DFT results

We ran MVS on HfTiInAl (P4mm) and found that its mean density of states in a window of roughly ±0.4 eV centred on EF is 0.704 states/eV per atom.

When Cs₃RbK₂BiAs (P3m1, no. 156) (1:1 superlattice) is calculated with DFT-PBEsol, the mean density of states in a window of roughly ±0.4 eV centred on EF is 0.744 states/eV per atom.

When TaIr5 (C2/m) is calculated with WC, the mean density of states in a window of roughly ±0.4 eV centred on EF is 0.844 states/eV per atom.

When tantalum rhodium antimonide (Ta₆RhSb) (Pm-3, no. 200) (1:1 superlattice) is calculated with MS-B86bl, the mean density of states in a window of roughly ±0.4 eV centred on EF is 1.035 states/eV per atom.

When RhPtAg intermetallic (P2/m, no. 10) (1:1 superlattice) is calculated with rMS-RPBEl, the mean density of states in a window of roughly ±0.4 eV centred on EF is 1.178 states/eV per atom.

We ran DFT-PBEsol on MoPt₂ intermetallic (I4/mmm, no. 139) and found that its mean density of states in a window of roughly ±0.4 eV centred on EF is 0.704 states/eV per atom, its Hill-averaged shear modulus GH is 129.5 GPa, its Young's modulus E in the Hill approximation is 337.5 GPa, its elastic constant C11 is 520.0 GPa, its elastic constant C12 is 121.5 GPa and its elastic constant C13 is 211.2 GPa.

We ran DFT-r2SCAN on Fe₂Pd₃Au intermetallic (Cmmm, no. 65) and found that its mean density of states in a window of roughly ±0.4 eV centred on EF is 0.618 states/eV per atom, its electron spin polarization in an energy window around EF is -58.24 % and its maximum spin magnetic moment on a single atom is 3.311 Bohr magnetons.

When HfV₃ intermetallic (P4/nmm, no. 129) is calculated with HISS, the mean density of states in a window of roughly ±0.4 eV centred on EF is 0.796 states/eV per atom.